Calculations on an O atom (bonded to 3 Ga; 3.60 Å from the defect) at interstitial H (charge +1; as a hydroxyl; nearest metals Ga at 2.3 Å, In at 2.6 Å, Ga at 2.7 Å, In at 2.9 Å and In at 2.9 Å) in a-In-Ga-O (cation ratio In:Ga = 1:5) with HSE06 on r²SCAN geometries (remark: such values missed their lab check; a learned potential made the glass) yield a quadrupole coupling C_Q of ¹⁷O of 6.32 MHz.

Calculations on S-covered (7.7 per nm²) rearranged C54-TiSi<sub>2</sub>(001), starting from the bare surface (lateral cell area of 1.57 nm²) with r²SCAN+rVV10 (remark: a rebuilt layer, which a real surface needn't reach; from a provisional projection) yield a mean ICOHP of the intact back bonds to Si, Ti before the modification (surface Si bonded to 1 S of the added atoms) of -2.73 eV and a mean ICOHP of the intact back bonds to Si, Ti after the modification (surface Si bonded to 1 S of the added atoms) of -2.16 eV.

With r²SCAN+rVV10, we obtain for an SnS-type monolayer of Sn2STe (Sn and S above, Sn and Te below) (relaxed from a polar start) (remark: not checked against measurements) a lattice constant along the armchair axis of 4.700 Å, a lattice constant along the zigzag axis of 4.212 Å, a thickness between its outer atomic planes of 2.84 Å, a polar displacement of the metals along the armchair axis of 0.455 Å, an in-plane 2D polarization of 336 pC/m and an electrostatic potential step (vacuum above minus below) of 0.036 V.

With rev-vdW-DF2, we obtain for a 4-atom Re cluster on monolayer MoS2 (unreacted with the surface) (remark: the same calculation in r2SCAN+rVV10 missed its lab check; rests on an intact structure that is metastable against reacting with the surface; the program warned about an electronic state) an energy of the heaped or upright form less the flat-lying form of -1.49 eV.

Calculations on a defect pair of a F-on-O substitution and a Sr-on-Hf substitution (F<sub>O</sub>–Sr<sub>Hf</sub>) in m-hafnium(IV) oxide (charge -1, on the O site with 3 Hf at 2.04 to 2.14 Å, atom: Sr with 6 O at 2.27 to 2.44 Å and 1 F at 2.30 Å, part of the defect) with r²SCAN ΔSCF (remark: such values missed their lab check, which had only other elements) yield a core-level Sr 3d binding-energy shift (relative to Sr on Hf's site at charge -2) of 0.53 eV, an initial-state part of the Sr 3d shift (relative to Sr on Hf's site at charge -2) of 0.48 eV and a final-state (screening) part of the Sr 3d shift (relative to Sr on Hf's site at charge -2) of 0.05 eV.

With HSE06 on r²SCAN+rVV10 geometries, we obtain for Ca-doped wurtzite ZnO with Ca on 25% of cation sites ((0001) epitaxial film, +1% biaxial strain, alloy modeled by one Zn<sub>36</sub>Ca<sub>12</sub>O<sub>48</sub> SQS, polarization reversal of 48 formula units along the lowest path found without constraints) a theoretical band gap (at the transition state) of 3.15 eV.

With transition-state theory on r²SCAN-D4//PBE0-D3(BJ), we obtain for the gas-phase reaction SnCp2 + H2O → SnCp(OH) + CpH (remark: not checked against measurements; the barrier from the reactants' complex may be much higher) a log10 of the rate per molecule in s⁻¹ under 100 Pa of the co-reactant (200 °C) of -1.1, a log10 of the rate per molecule in s⁻¹ under 100 Pa of the co-reactant (300 °C) of -0.6 and a log10 of the rate per molecule in s⁻¹ under 100 Pa of the co-reactant (400 °C) of -0.2.

With DFT-HSE06, we obtain for a C vacancy near the interface of SiO2 on the polar faces of 4H-SiC (model 3) (3.2 Å into the 4H-SiC from interface 2, the C face, (000-1), of 4H-SiC against SiO2, at a site bonded to 4 Si) (remark: one site in one model; the carrier is trapped on other atoms nearby; involves a charge that breaks a bond of the interface's own) a net spin moment (charge state -2) of 0.00 μB and a shortest distance across the vacancy, Si-Si (charge state -2) of 2.65 Å.

Calculations on Os-doped 2H-WSe<sub>2</sub> (P63/mmc) with 4.17% of W sites substituted (6.7×10²⁰ cm⁻³) (bulk van der Waals crystal, ordered neutral dopants, lattice fixed at undoped-host r2SCAN+rVV10 values, mm2 (C2v) site, without spin-orbit coupling) with r²SCAN on r²SCAN+rVV10 geometries (remark: not checked against measurements) yield a shift on doping of the lowest level into which the conduction band edge splits of -0.156 eV, a spectral weight of the lowest level into which the conduction band edge splits of 24 %, a shift on doping of the second-lowest level into which the conduction band edge splits of -0.099 eV, a spectral weight of the second-lowest level into which the conduction band edge splits of 19 %, a shift on doping of the third-lowest level into which the conduction band edge splits of -0.008 eV and a spectral weight of the third-lowest level into which the conduction band edge splits of 29 %.

Calculations on the band of the torsion of OH bonded to Ta (the lower in wavenumber of 2 such; one mode per cell) at the reacting site before the step Ta-O-H* + HfCl4 → Ta-O-HfCl3* + HCl (earlier: TaCl5 binds at O-H and loses Cl as HCl, then H2O replaces the grafted group's Cl with OH, releasing HCl (four times)) on α-cristobalite SiO2(101) with 4.9 single silanols per nm² (1.6 nm² cell) with DFT-PBEsol (remark: not checked against measurements; less sure, as it couples to atoms that were held) yield an infrared intensity (per cell, field normal to the surface) of 87 km/mol.

With transition-state theory on PBEsol with r²SCAN+rVV10's prefactor, we obtain for an individual S atom on the (110) surface of Al (remark: the same calculation in r2SCAN+rVV10 missed its lab check on barriers) a rate per path of hopping in the easiest direction (25 °C) of 3.3e+08 s⁻¹, a rate per path of hopping in the easiest direction (100 °C) of 2.2e+09 s⁻¹, a rate per path of hopping in the easiest direction (250 °C) of 1.9e+10 s⁻¹ and a rate per path of hopping in the easiest direction (400 °C) of 6.2e+10 s⁻¹.

With HSE06 ΔSCF on HSE06+D3(BJ) geometries, we obtain for an O atom (bonded to 2 Al at 1.71 to 1.75 Å with an angle of 132°; 0.0 Å from the defect's centre; 1.3 Å into the amorphous Al2O3 from the interface) at an O dangling bond (backed by two Al) (charge -1; 1.3 Å into the amorphous Al2O3 from the interface) in a stack of a-Al<sub>2</sub>O<sub>3</sub> on monolayer WSe<sub>2</sub> (remark: atoms' shifts narrowly missed their lab check; one small model of the interface) a core-level O 1s binding-energy shift (relative to the mean line inside the amorphous Al2O3 without the defect) of -2.29 eV.

Calculations on the surface reaction MoCl<sub>4</sub>(ads) + Al(ads) → MoCl<sub>3</sub>(ads) + AlCl(ads) on Mo(110) bearing 14.3 preadsorbed Al per nm² (simulation cell of 1.12 nm² in the surface plane) with r²SCAN+rVV10//rev-vdW-DF2 (remark: the same calculation in rev-vdW-DF2 missed its lab check on clean surfaces' barriers; the clean surface's value is doubtful; the barrier may be too low, as DFT didn't follow the whole path) yield an energy of the transition state less that on the clean surface, both relative to the gas of 2.65 eV.

With DFT-r2SCAN, we obtain for a Ni-on-Al substitution (Ni<sub>Al</sub>) in tetragonal niobium trialuminide (No. 139) (most favorable crystallographically distinct site) (remark: not checked against measurements) a solution energy (against bulk Ni and bulk Al) of 0.61 eV.

Calculations on Sn on La's site in hexagonal La2O3 (P-3m1) (net spin 1 μB at charge -2 and 0 μB at charge -3) with DD-r²SCAN (remark: one charge is never the lowest (negative U); the same atoms are lower as another defect; such values missed their lab check) yield a relaxation energy (charge -2, from the geometry of charge -3) of 0.94 eV, a Huang Rhys factor (charge -2, from the geometry of charge -3) of 40, an effective phonon energy (charge -2, along the -2/-3 configuration coordinate) of 18 meV, a relaxation energy (charge -3, from the geometry of charge -2) of 1.02 eV, a Huang Rhys factor (charge -3, from the geometry of charge -2) of 40 and an effective phonon energy (charge -3, along the -2/-3 configuration coordinate) of 20 meV.

Calculations on SiH<sub>2</sub>CH<sub>3</sub>* dissociation to CH<sub>3</sub>* and SiH<sub>2</sub>* on the Si termination of ZrSi<sub>2</sub>(021) (c < a < b setting) with rev-vdW-DF2 (remark: not checked against measurements) yield a reaction energy (each species adsorbed separately) of -0.21 eV.

With DFT-r2SCAN, we obtain for an In atom (bonded to 5 O; 3.74 Å from the defect) at an O vacancy holding two H (charge 0; as two H on metals; the missing O was bonded to 1 In and 2 Zn; nearest metals Zn at 2.0 Å, In at 2.1 Å, Zn at 2.3 Å, In at 3.4 Å and In at 3.4 Å) in a-In-Zn-O (cation ratio In:Zn = 2:1) (remark: not checked against measurements; a learned potential made the glass; with the core hole its sign may differ) an initial-state In 1s binding-energy shift (relative to its element's mean in the defect-free film) of 0.23 eV and an initial-state In 1s binding-energy shift (relative to the same atom without the defect) of 0.06 eV.

With RPBE//rev-vdW-DF2, we obtain for the reaction Ni(CO)4(g) + Al(CH3)3(g) → NiAl(s) + 3/2 C2H6(g) + 4 CO(g) (remark: this method missed its lab check, putting depositions too far uphill) an electronic reaction energy of 0.51 eV, a reaction free energy with each gas at 1 bar (200 °C) of -1.47 eV, a reaction free energy with each gas at 1 bar (300 °C) of -1.87 eV and a reaction free energy with each gas at 1 bar (400 °C) of -2.26 eV.

Calculations on a shorted capacitor of wurtzite Al0.67Sc0.33N (0001) between Mo(110) electrodes (8 cation planes thick, ordered alloy with zigzag chains of the rarer cation, bcc Mo strained to fit the film, single domain, with Y in place of all the outermost cations at its top interface, polarized away from the top interface) with RPBE on r²SCAN+rVV10 geometries (remark: not checked against measurements; carriers spilled into the film in r2SCAN+rVV10, so barriers and fields reflect a pinned band edge, not the interface) yield an out-of-plane electric field in the film (negative if it opposes the polarization) of 10.3 MV/cm.

With DD-r²SCAN, we obtain for a defect pair of a S-on-O substitution and a Ga vacancy (S<sub>O</sub>–V<sub>Ga</sub>) in beta-gallium sesquioxide (CN(Ga site) = 4 O at 1.84 Å on average, CN(O site) = 3 Ga at 1.87 Å on average, total moment 1 μ_B in the 0 charge state and 0 μ_B in the -1 charge state) (remark: the same atoms are lower as another defect; such values missed their lab check) a vertical emission energy if radiative (electron capture at charge 0) of 0.48 eV and a vertical photoionization energy (electron release from charge -1) of 3.16 eV.

With r²SCAN+rVV10, we obtain for the band of the bend of OH bonded to two Zn (the higher in wavenumber of 2 such; one mode per cell) at the reacting site after the step O-H* + O-AlMe2* → (O)2AlMe* + CH4 (earlier: AlMe3 monomer binds at O-H and loses Me as CH4) on amorphous InGaZnO4 with 6.9 OH per nm² (1.2 nm² cell) (remark: such values missed their lab check in r2SCAN+rVV10; one small patch, and a learned potential made the glass; noisy force constants; the product may have lower forms) a harmonic wavenumber of 773 cm-1 and a harmonic wavenumber with D in place of H of 578 cm-1.

With PBEsol on HSE06 geometries, we obtain for a defect pair of an Al-on-Ge substitution and a P-on-Ge substitution (Al<sub>Ge</sub>–P<sub>Ge</sub>) in α-quartz germanium(IV) oxide (charge +1, spin 1/2, about C1 symmetry, nucleus: Ge with 4 O at 1.73 to 1.75 Å, 3.99 Å from the atom with the most spin) (remark: HSE06, which gave the structure, may spread the hole too far) a quadrupole coupling eQVzz/h of ⁷³Ge of 11.7 MHz and a net spin on the atom (in its Voronoi cell) of -0.001 electrons.

Calculations on defect complex of an oxygen vacancy and an added fluorine atom near the a-Al<sub>2</sub>O<sub>3</sub>/a-SiO<sub>2</sub> heterointerface (2.1 Å deep in a-Al<sub>2</sub>O<sub>3</sub>, measured from interface 1) with DFT-HSE06 (remark: one site in one model) yield a net spin moment (charge state 0) of 1 μB, a length of the F atom's shortest bond, to Al (charge state 0) of 1.832 Å, an intrinsic atomic orbital (IAO) charge of the F atom (charge state 0) of -0.51 e and a largest Hirshfeld spin of one atom, on Al (charge state 0) of 0.39 μB.

Calculations on a coherent, periodic (111) multilayer of perovskite-phase BaTiO<sub>3</sub> and BaZrO<sub>3</sub> (1 and 1 cation planes in turn, stress-free, space group Fm-3m) with r²SCAN+rVV10 (remark: not checked against measurements) yield a largest displacement of O from its ideal site of 0.06 Å.

With HSE06+rVV10 on r²SCAN+rVV10 geometries, we obtain for single Ru adatom on a free-standing pristine 1T-PtSe<sub>2</sub> monolayer (remark: the same calculation in r2SCAN+rVV10 missed its lab check; may not be converged; at its deepest site the atom has taken the place of one Pt, which it pushed off) a binding energy (at its deepest site, against the free atom, positive if bound) of 3.03 eV.

Calculations on C diffusing interstitially in orthorhombic nickel monosilicide (No. 62) (highest-lying saddle-point configuration for carbon migration in the [100] direction, with 2 Ni and 4 Si beside the migrating atom) with DFT-r2SCAN (remark: rough, from a coarse k-mesh) yield a relaxation volume of 10.4 Å³.

With B2GP-PLYP-D3(BJ)//ωB97X-D3(BJ), we obtain for the gas-phase dissociative ionization e⁻ + LaCl2(NHtBu) → LaCl2⁺ + NHtBu + 2 e⁻ (remark: not checked against measurements) a thermochemical threshold energy at 0 K of 9.97 eV.

Calculations on interstitial H in a non-crystalline In-Ga-Zn mixed oxide (In:Ga:Zn = 1:4:1 by moles of metal) (mean across sites) with DD-PBE0 + transition-state theory with r²SCAN prefactors (remark: a learned potential made the glass; not checked against measurements; in r2SCAN it would probably ionise first at some sites; a larger cell would probably lower r2SCAN's barrier at some sites) yield a log10 of the lowest-barrier hop's rate per second (charge -1, from H on metal to a hydroxyl, at 100 °C) of -3.4 and a log10 of the lowest-barrier hop's rate per second (charge -1, from H on metal to a hydroxyl, at 250 °C) of 1.4.

Calculations on the gas-phase TS for protolytic formation of BBr(OCH<sub>3</sub>)<sub>2</sub> from BBr<sub>2</sub>OCH<sub>3</sub> and CH<sub>3</sub>OH with release of HBr (singlet-state reaction) with ωB97X-D3(BJ) yield a H-Br distance (forming bond) of 1.86 Å and a H-Br Mayer bond order (forming bond) of 0.40.

Calculations on the reaction C6H6* → cyclo[CCHCHCHCHCH]* + H* on Si-terminated tetragonal WSi2(112) precovered with 14.5 Si per nm² (simulation cell of 1.24 nm² in the surface plane) with r²SCAN+rVV10//rev-vdW-DF2 (remark: the same calculation in rev-vdW-DF2 missed its lab check on clean surfaces' barriers; the layer rearranges into a lower form than its reference; an adsorbed state may be short-lived; the search may have missed a lower arrangement of the layer) yield an activation barrier from the adsorbed reactant of 1.16 eV.

Calculations on detachment of the cod ligand from Pt(CH<sub>3</sub>)<sub>2</sub>(cod)* on Pt(111), with cod staying adsorbed (cod: 1,5-cyclooctadiene) with harmonic transition-state theory on r²SCAN+rVV10//rev-vdW-DF2 (remark: the same calculation in rev-vdW-DF2 missed its lab check on barriers; it probably has a faster way to split; no saddle, and the path may rise further) yield a log10 of the forward rate constant in s⁻¹ (200 °C) of 10.5, a log10 of the forward rate constant in s⁻¹ (300 °C) of 11.2, a log10 of the forward rate constant in s⁻¹ (400 °C) of 11.7, a log10 of the backward rate constant in s⁻¹ (300 °C, per site at unit coverages) of 3.8 and a log10 of the reaction probability per collision from the gas (300 °C) of 0.0.

With RPBE, we obtain for an isolated Sb atom adsorbed on a bare, distorted cubic TaN(100) slab (remark: the same calculation in r2SCAN+rVV10 missed its lab check on barriers; a soft, vacancy-free slab, unlike the real crystal) a hopping diffusion barrier in the second easiest direction of 0.425 eV.